DFT results

Q: What does PBEsol give for the ScVSi₄(110) surface in F222, orthorhombic (8.3 Å film)?
A: The DOS within ~0.2 eV of E_F is 0.659 states/eV per atom.

Q: What does r²SCAN give for a free-standing 2D crystal of CoTe₂ in P-3m1, trigonal (3 layers)?
A: The DOS within ~0.2 eV of E_F is 0.488 states/eV per atom.

Task: estimate the PBEsol result for the RuNiAl₂(110) surface in P4/mmm, tetragonal (4.2 Å film).
Answer: DOS within ~0.2 eV of E_F 0.847 states/eV per atom

Q: What does rev-vdW-DF2 give for the HfTiN(010) surface in Cmmm, orthorhombic (11.2 Å film)?
A: The DOS within ~0.2 eV of E_F is 0.826 states/eV per atom.

Task: estimate the PBEsol result for Ni₂Cu₅ in C2/m, monoclinic.
Answer: DOS within ~0.2 eV of E_F 0.531 states/eV per atom

Task: estimate the WC result for the SnSi₂CGe₂(100) surface in I-4m2, tetragonal (7.3 Å film) (remark: doubtful).
Answer: DOS within ~0.2 eV of E_F 0.363 states/eV per atom

Q: What does PBE give for the δ-WN(11-20) surface in P-6m2, hexagonal (11.5 Å film)?
A: The DOS within ~0.2 eV of E_F is 0.513 states/eV per atom.

Q: What does r2SCAN+rVV10 give for a free-standing 2D crystal of TiSeTe in P3m1, trigonal (2 layers)?
A: The DOS within ~0.2 eV of E_F is 0.367 states/eV per atom.